Calculated properties

GGA-PBEsol gives CsCl-type GaNi a density of 8.993 g cm⁻³, an average nearest-neighbor distance ⟨d$_{NN}$⟩ of 2.488 Å, a unit-cell parameter a of 2.873 Å and an average distance from the Ga site to its 8 nearest neighbors of 2.488 Å. Measurements on GaNi (Pm-3m) find a = 2.879 Å (β, CsCl type). GGA-PBEsol gives Ag$_3$LaB$_2$ (P6/mmm, No. 191) a density of 8.643 g cm⁻³, an average nearest-neighbor distance ⟨d$_{NN}$⟩ of 2.448 Å, a unit-cell parameter a of 5.837 Å, a unit-cell parameter c of 3.152 Å and an average distance from the Ag site to its 4 nearest neighbors of 2.307 Å.